Calculated properties

With the study of doping limits (r²SCAN, against HSE06's band edges), we obtain for orthorhombic KCuCO3 (#73) an n-type Fermi-level pinning position below the conduction band edge of 2.24 eV.
Calculations on Ca3WO6 (P21/c) with the study of doping limits (r²SCAN, against HSE06's band edges) yield an n-type Fermi-level pinning position below the conduction band edge of 0.27 eV and a p-type doping limit relative to the valence band maximum of 1.59 eV.
Calculations on monoclinic Y2I2Cl (#12) with the study of doping limits (r²SCAN+rVV10, against HSE06's band edges) yield an n-type Fermi-level pinning position below the conduction band edge of -0.79 eV.
With the study of doping limits (r²SCAN, against HSE06's band edges), we obtain for orthorhombic Ag2SiO3 (#19) an n-type Fermi-level pinning position below the conduction band edge of 0.26 eV and a p-type doping limit relative to the valence band maximum of -0.35 eV.
Calculations on triclinic Li4Mg2GeSi3Te4S8 (#1) with the study of doping limits (r²SCAN, against HSE06's band edges) yield an n-type Fermi-level pinning position below the conduction band edge of 0.85 eV, a p-type doping limit relative to the valence band maximum of 0.89 eV and a doping limit (lesser of n-type and p-type) of 0.85 eV.
Calculations on SrCa3Cu4N4 (Imm2) with the study of doping limits (r²SCAN, against HSE06's band edges) yield an n-type Fermi-level pinning position below the conduction band edge of -0.94 eV and a p-type doping limit relative to the valence band maximum of -0.62 eV.
Calculations on tetragonal CdZnGe2P4 (#82) with the study of doping limits (r²SCAN, against HSE06's band edges) yield an n-type Fermi-level pinning position below the conduction band edge of 0.25 eV and a p-type doping limit relative to the valence band maximum of 0.13 eV.
With the study of doping limits (r²SCAN, against HSE06's band edges), we obtain for orthorhombic HfSn2O6 (#47) an n-type Fermi-level pinning position below the conduction band edge of -1.48 eV.